Computed values

Q: What does r2SCANh give for cubic ordered BaZr₀.₅Ti₀.₅O₃ (Fm3̄m, No. 225)?
A: The formation energy per atom is -3.53 eV per atom.

Task: estimate the GGA-PBE result for tetragonal Li₂SrSb₂ (I4/mmm, No. 139).
Answer: mass density 4.45 g/cm³, decomposition energy (negative if stable) 20 meV atom⁻¹, energy of cohesion 2.79 eV per atom and DOS at the Fermi level 0.19 per eV per atom

Task: estimate the HSE06 hybrid DFT result for B2AsP (I-42d).
Answer: volume per atom 12.5 Å³/atom

Task: estimate the r2SCAN+U result for tetragonal LiSr₂NiO₄ (I4/mmm, No. 139).
Answer: first-stage gravimetric O₂ release capacity 2.6 %